Compound & System & Theory & Remark & Highest occupied level of the slab's upper half (relative to vacuum) [eV] & Lowest unoccupied level of the slab's upper half (relative to vacuum) [eV] \\
\hline
initially bare a-HfO$_{2}$ with 10.0 HCl adsorbed per nm² & A = 1.20 nm² per surface cell & r2SCAN+rVV10 & a rebuilt layer, which a real surface needn't reach; one patch of a glass that a learned potential made & -8.05 & -3.66 \\